First-principles data

bare TiN(100) versus amorphous SiO2 with 4.1 OH per nm², initial uptake of bis(ethylbenzene)molybdenum after the inhibitor (dimethylamino)trimethylsilane (100 Pa; a full layer wherever it stays), precursor at 10 Pa
functional: transition-state theory on r2SCAN+rVV10 (no better than guessing on published processes)
remark: this method missed its lab check on sticking probabilities; first steps on ideal surfaces, not a film's selectivity; one patch of a glass that a learned potential made; the limits are for a further step that takes 1 s or no time; the slab has a lower form; this approach missed its lab check on selectivity; uptake on SiO2 is rough; uptake on TiN(100) may be too high
lower limit of log10 of the uptake rate on TiN(100) over that on SiO<sub>2</sub> at 150 °C: 36.8
lower limit of log10 of the uptake rate on TiN(100) over that on SiO<sub>2</sub> at 250 °C: 29.8
upper limit of the base-10 logarithm of the uptake rate on TiN(100) relative to SiO<sub>2</sub> at 150 °C: 49.5
upper limit of the base-10 logarithm of the uptake rate on TiN(100) relative to SiO<sub>2</sub> at 250 °C: 39.4